Calculated properties

Calculations on Cs2 H1 Pb1 Sb1 (space group P2₁/m) with r²SCAN yield a formation energy from the elements of -0.43 eV per atom. Calculations on a Nb_Ta center (site 3 of 3) in Mo4 Ta5 (space group P-3m1) (1 in 20) with SG4 (remark: doubtful: it includes the strain energy of another functional's geometry) yield a substitution energy E_sub of 0.03 eV. Calculations on O6 Ru1 Sr2 Ti1 (space group P4/mmm) with HSE (remark: doubtful: a missing or small moment may come from starting with too little spin, or none) yield a DOS within ~0.4 eV of EF of 0.213 states/eV per atom. Calculations on a N_B center in B4 Mg2 Rh5 (space group Fmmm) (8.33% N) with r²SCAN yield a unit-cell edge length a of 5.381 Å, a lattice parameter b of 9.390 Å, a lattice parameter c of 11.11 Å, an average bond length at the dopant site (5 nearest neighbors) of 2.062 Å and a volumetric strain based on volume per atom of -0.400 %.